r²SCAN+rVV10 run on bilayer of H-MoSTe (S-Mo-Te from the bottom) in AbA CbC stacking, stacking order: bottom → top, anions: uppercase (remark: not checked against measurements; rough, as the gap is nearly or fully closed) finished: E − E(AbA BaB) = 22.36 meV per unit cell, electrostatic potential of the top vacuum region relative to the bottom one = 2596.9 mV, net electron gain of the top layer from the bottom layer = 12.44 ×10¹² cm⁻²
r2SCAN run on wurtzite AlN, complex of Hf substituting for Al and a N self-interstitial (Hf_Al–Nᵢ), charge state 0 finished: Bader charge of one N atom 2.8 Å from the defect center = -2.23 e, Bader charge of one Al atom 2.9 Å from the defect center = 2.40 e, Bader charge of one Al atom 3.0 Å from the defect center = 2.39 e, mean Bader charge on 2 N atoms at 3.1 Å from the defect centre = -2.38 e, Bader charge of one N atom 3.5 Å from the defect center = -2.39 e, Bader charge of one Al atom 3.6 Å from the defect center = 2.40 e
rev-vdW-DF2 run on surface step CCC* → C2* + C* over Al/Cu-terminated θ-CuAl₂(101) (remark: this method missed its lab check; the surface itself rearranges) finished: intrinsic activation energy of the surface step, from the adsorbed reactant = 1.51 eV
PBEsol ΔSCF on r²SCAN+rVV10 geometries run on clean Ge(100)-p(2×2) with buckled dimers, Mg atom (in C5H5Mg; bonded to 5 C, and to 2 Ge of the surface) of the adsorbed product of the step MgCp2 → Mg(C5H5)* + C5H5*, surface concentration Γ = 0.78 nm⁻² (remark: its lab check passed, but had no case like this; its calibration, in a metal, may not carry over; the product may have lower forms) finished: Mg 2p3/2 core ionization energy (relative to the vacuum level of the surface with no adsorbate, calibrated using one experimental peak) = 54.81 eV
RPBE//r²SCAN+rVV10 run on LiF(100) facet, ligand transfer F* + BBr3 → Br* + BFBr2, which hands Br to a top Li atom (originally bonded to 5 F), periodic surface cell, 1.18 nm² in area (remark: not checked against measurements) finished: energy of the deepest minimum found relative to the separated reactants = -0.08 eV, ΔE from the most strongly bound state found to the isolated products = -0.06 eV
binary-encounter-Bethe (BEB) theory on Hartree-Fock orbitals with an ωB97M-V threshold run on gaseous Sn(Me-amd)2, name: bis(N,N'-dimethylacetamidinato)tin (remark: not checked against measurements) finished: total electron-impact ionization cross section at 50 eV = 31.0 Å², total electron-impact ionization cross section at 70 eV = 32.8 Å², total electron-impact ionization cross section at 100 eV = 31.8 Å², total electron-impact ionization cross section at 200 eV = 25.2 Å², total electron-impact ionization cross section at 500 eV = 14.7 Å², total electron-impact ionization cross section at 1000 eV = 8.91 Å²
RPBE//rev-vdW-DF2 run on SiHI2 adsorbed on Si-terminated C54-TiSi2(111) precovered with 3.9 (Cp) per nm², slab area 1.82 × 10⁻¹⁴ cm² per cell (remark: the same calculation in rev-vdW-DF2 missed its lab check on clean surfaces; the layer rearranges into a higher form than its reference, and a lower one may exist; an adsorbed state may be short-lived; the layer has a lower arrangement that the search missed) finished: energy of formation from HI(g), SiH₄(g) and H₂(g) = 0.26 eV
ωB97X-D3(BJ) run on gas-phase abstraction Rh(EtCp)(chd) + F → Rh(cyclo[CH2CHCHCHCHCH])(EtCp) + HF, chd: 1,3-cyclohexadiene finished: change in entropy from reactants to products at 298 K and 1 bar = 27.0 J/(mol K), zero-point energy correction to the reaction enthalpy = -10.9 kJ mol⁻¹
r2SCAN run on hexagonal La₂O₃, complex of N substituting for O and a La vacancy (N_O–V_La), charge +4, at a 4-fold site of O, C1 symmetry, local vibrational mode: the highest of 6 (remark: its lab check passed, but had no case like this) finished: harmonic wavenumber = 1453 cm-1, harmonic vibrational frequency with the defect's ¹⁴N replaced by ¹⁵N = 1419 cm-1
rev-vdW-DF2 run on a 6-layer stack of WSe2 in AbA BcB CaC BcB AbA BcB stacking, sites lettered from the bottom, anions in capitals (remark: not checked against measurements; sensitive to the choice of valence shells) finished: separation of the closest atomic planes of layers 1 and 2 (numbered bottom to top) = 3.183 Å, separation of the closest atomic planes of layers 2 and 3 (numbered bottom to top) = 3.183 Å, separation of the closest atomic planes of layers 3 and 4 (numbered bottom to top) = 3.184 Å, separation of the closest atomic planes of layers 4 and 5 (numbered bottom to top) = 3.184 Å, separation of the closest atomic planes of layers 5 and 6 (numbered bottom to top) = 3.184 Å
r²SCAN+rVV10 run on OH on unpassivated NiO(100), molecularly adsorbed at 0.73 per nm² (remark: the gap nearly closes, so it's sensitive to the cell and method; no Hubbard U) finished: adsorbate net charge from Bader analysis = -0.48 e, adsorption-induced vacuum level shift = 0.30 eV, absolute Hirshfeld spin moment of the adsorbate = 0.37 μ_B
HSE06 on r²SCAN geometries run on Ga₂O₃ in the amorphous state, O atom (bonded to 3 Ga; 3.44 Å from the defect) at an O vacancy (charge +2; the missing O was bonded to 3 Ga; nearest metals Ga at 1.9 Å, Ga at 2.4 Å, Ga at 2.7 Å, Ga at 3.0 Å and Ga at 3.2 Å) (remark: such values missed their lab check; a learned potential made the glass) finished: ¹⁷O QCC (C_Q) = 6.17 MHz
HSE06 run on gallium vacancy near the heterointerface of pseudomorphic Al₀.₂₅Ga₀.₇₅N grown on GaN(0001), depth 1.0 Å in GaN, interface 1 = Ga-polar (0001) GaN meeting Al₀.₂₅Ga₀.₇₅N, 4 N nearest neighbours (remark: one site in one model; this method missed its lab check) finished: defect transition level above the valence band of GaN for charge -1 → -2, without lattice relaxation after the transition = 2.41 eV, reorganisation energy released in charge state -2 after vertical charge transition from -1 = 0.60 eV, defect transition level above the valence band of GaN for charge -2 → -1, without lattice relaxation after the transition = 1.28 eV, reorganisation energy released in charge state -1 after vertical charge transition from -2 = 0.54 eV, mass-weighted structural difference between the equilibrium geometries in charge states -1 and -2 = 1.8 amu^½ Å
rev-vdW-DF2 run on reaction Rh(C2H4)2(acac)* → Rh(C2H4)(acac)* + C2H4* on Rh(211) precovered with 4.5 Si per nm², 1.78 nm² cell, acac: acetylacetonate (remark: this method missed its lab check on clean surfaces' barriers) finished: intrinsic activation energy of the surface step, from the adsorbed reactant = 0.76 eV, TS energy vs. gas-phase reactant = -2.16 eV
PBEsol run on (101) surface of α-cristobalite SiO₂ with 4.9 Q³ silanols/nm², band of the bend of OH bonded to Si (the 3rd highest in wavenumber of 6 such; one mode per cell) at the reacting site before the step Si-O-H* + HfCl4 → Si-O-HfCl3* + HCl (earlier: SiCl4 binds at O-H and loses Cl as HCl, then H2O replaces the grafted group's Cl with OH, releasing HCl (three times)), computational cell 1.6 nm² in area (remark: not checked against measurements) finished: I_IR per cell (E ⊥ surface) = 9.3 km/mol
r²SCAN+rVV10 run on shorted capacitor of wurtzite Al0.67Sc0.33N (0001) on Al(111) and under Ru(0001), 8 cation planes thick, ordered alloy with zigzag chains of the rarer cation, fcc Al and hcp Ru strained to fit the film, abrupt single-domain model, polarized toward the top interface, planes counted from the interface that the polarization points away from (remark: not checked against measurements; an electrode reconstructed) finished: mean QTAIM charge of the cations in cation plane 7 = 2.22 e, mean QTAIM charge of the cations in cation plane 8 = 2.12 e